First-principles data

Calculations on the third transition state in the aqueous cleavage of the Si-P bond of Si(OH)3-PH2 (a cluster model of phosphorus-doped silicon) by water (3 further explicit waters, in pure water, associative path; at this point: H transfer) with B3LYP-D4/C-PCM yield a Si–P(leaving group) distance of 3.933 Å and a magnitude of the imaginary frequency ν‡ of 134 1/cm.